Calculated properties

Formula & Case & Method & Remark & Result \\
\hline
hydroxylated ($\bar{1}$11) surface of monoclinic HfO$_2$, bearing 2.3 terminal and 2.3 bridging OH groups per square nanometre & reaction O-H* + ZrCl4 → O-ZrCl3* + HCl (first ligand exchange), surface supercell of 1.31 nm² & r²SCAN+rVV10 & - & zero-point vibrational contribution to the energy of the activated complex, relative to the separated reactants -0.09 eV; change in the reaction energy on including ZPE, for separated reactants going to separated products -0.11 eV \\
B- and P-doped silica glass with B:P:Si = 3:2:14 (simulated as Si$_{28}$B$_6$P$_4$O$_{75}$) & reaction P=O + HF → P(F)-OH of one molecule with one P=O bond, one reaction site chosen for a low transition state: 1.45 Å double bond, attacked P 4-fold coordinated by O, doubly bonded O coordinated to 1 P & r²SCAN+rVV10 & the glass is a bond-switching model; other bonds change too; the highest of 2 saddles; rough, as the saddle's unstable mode wasn't resolved; a higher saddle may lie on the way & ZPE of the transition state minus that of the free gas and the empty glass 0.11 eV \\
phosphosilicate glass with one P to eight Si (modelled as Si32P4O74) & reaction P-O + H2 → P-H + H-O of one molecule with one P-O bond, at one 1.55 Å bond picked for a low transition state, with the attacked P bonded to 4 O, and the leaving O to 1 P and 1 Si at an angle of 147° to the bond & r²SCAN+rVV10 & the glass is a bond-switching model; the highest of 2 saddles; the H passes by way of another atom; a higher saddle may lie on the way & ZPE of the transition state minus that of the free gas and the empty glass 0.11 eV \\
F-covered TiN(111) with all sites of the next N plane occupied by F & reaction F* + H2 → H* + HF, supercell area of 0.93 nm² & r²SCAN+rVV10 & - & zero-point energy of the transition state less that of the separated reactants 0.11 eV \\